Pb2MgCrO6 in I4/m
functional: LDA
electronic density of states near the Fermi level (within about 0.2 eV): 0.109 states/eV per atom